We ran HSE06 on an adatom of O on free-standing monolayer 2H-WSe2 (remark: the same atoms are lower as another defect; not checked against measurements) and found that its binding energy of the free neutral atom to the sheet (positive if bound) is 2.05 eV. We ran rev-vdW-DF2 on Ni adatom on freestanding monolayer 1T-PtSe₂ (remark: not checked against measurements) and found that its binding energy of the free neutral atom to the sheet (positive if bound) is 2.98 eV. When Ti adatom on freestanding monolayer 1T-SnSe₂ is calculated with HSE06 (remark: depends on the cell's size; the same atoms are lower as another defect; not checked against measurements), the binding energy of the free neutral atom to the sheet (positive if bound) is 4.80 eV. We ran HSE06 on K adatom on freestanding monolayer 1T-ZrS₂ (remark: depends on the cell's size; not checked against measurements) and found that its binding energy of the free neutral atom to the sheet (positive if bound) is 2.66 eV.